## CuP10 [P-1, No. 2]
r2SCAN+rVV10 results
elastic constant C44: 39.0 GPa
elastic constant C55: 11.3 GPa
elastic constant C66: 14.2 GPa
elastic constant C14: 2.1 GPa
elastic constant C15: -0.8 GPa
elastic constant C16: -3.6 GPa

## AgSe [Cmcm]
r2SCAN+rVV10 results
wavelength of the reflectance dip: 620 nm
dip reflectivity R_dip: 20 %